First-principles data

formula & functional & remark & elevation of the indium atom above the sheet's outer plane of atoms with charge 0 [Å] & net atomic charge of In from Bader analysis, charge state 0 [e] & shortest In–Se bond length, charge state -1 [Å] & elevation of the indium atom above the sheet's outer plane of atoms with charge -1 [Å] & net atomic charge of In from Bader analysis, charge state -1 [e] \\
\hline
In adatom defect in free-standing monolayer MoSe2 (2H phase) & HSE & such sites, shapes and spins missed their lab check & 2.30 & 0.67 & 2.93 & 2.24 & 0.61 \\